First-principles data

With r²SCAN, we obtain for TiFe$_{4}$Ga$_{3}$ in No. 47 a local magnetic moment on Ti of -0.85 μB.
Calculations on Ca$_{7}$SnGe$_{2}$N$_{2}$ in No. 65 with r²SCAN yield a Ca 3d partial density of states at the Fermi level per eV per Ca atom of 0.11, a Sn 5s partial density of states at the Fermi level per eV per Sn atom of 0.003, a Sn 5p partial density of states at the Fermi level per eV per Sn atom of 0.71, a Ge 4s partial density of states at the Fermi level per eV per Ge atom of 0.042, a Ge 4p partial density of states at the Fermi level per eV per Ge atom of 0.29 and a N 2p partial density of states at the Fermi level per eV per N atom of 0.045.
Calculations on ScAuAl2 in Cmcm with r²SCAN yield an ε′(633 nm) of 3.6 and an imaginary dielectric function ε$_{2}$(633 nm) of 27.
With r²SCAN, we obtain for ZrMoP in No. 62 a maximum ρλ over the transport axes of 16.7 ×10⁻¹⁶ Ω m².
With r²SCAN, we obtain for Mg$_{3}$HfRh$_{4}$ in No. 123 a calculated band gap in the presence of spin-orbit coupling of 0.00 eV.
Calculations on La$_{2}$ZrS$_{5}$ in No. 62 with r²SCAN yield a mean Bader charge on lanthanum atoms of 1.92 e, a mean Bader charge on zirconium atoms of 2.19 e and a mean Bader charge on sulfur atoms of -1.21 e.
With r2SCAN+U, we obtain for PbCrVO$_{5}$ in No. 15 a net magnetization of 0.0 μ_B/atom.
With r²SCAN, we obtain for Zr$_{2}$Rh$_{3}$In in No. 164 a ⟨ε$_{2}$^inter⟩ (800–2500 nm) of 25.
Calculations on Li$_{2}$CuTaS$_{4}$ in No. 31 with r²SCAN yield an electron DOS mass m$_{de}$ of 2.5 m₀, an effective density of states in the conduction band at 300 K of 9.8e+19 cm^-3, a ΔE to next CB of 0.00 eV, a m$_{h}$ of 6.4 m₀, a hole density-of-states effective mass of 9.5 m₀ and a hole effective density of states (Nv) at 300 K of 7.3e+20 cm^-3.
Calculations on Ni$_{2}$Rh in No. 71 with r²SCAN yield a stiffness coefficient c$_{44}$ of 144 GPa, a stiffness coefficient c$_{55}$ of 72.7 GPa and a stiffness coefficient c$_{66}$ of 155 GPa.
With r2SCAN+U, we obtain for FeV(P$_{2}$O$_{7}$)$_{2}$ in No. 1 a band gap pressure coefficient of 39.6 meV/GPa, a calculated band gap volume deformation potential of -2.19 eV, a calculated slope of the minimum direct gap vs. ln(V/V$_{0}$) of -2.27 eV, a d ln μ/d ln V of the magnetic moment μ of 0.02 and a modulus of hydrostatic compression of 55.2 GPa.
With r2SCAN+rVV10 shifted to the HSE06 gap, we obtain for Cs$_{2}$LiSmBr$_{6}$ in No. 225 a photon energy hν at the 10 per micron onset of direct absorption of 5.52 eV, a direct optical absorption coefficient α at λ = 589 nm of 0.00 per μm and an ideal solar cell efficiency η (thickness L = 0.5 μm, direct absorption) of 0.0 %.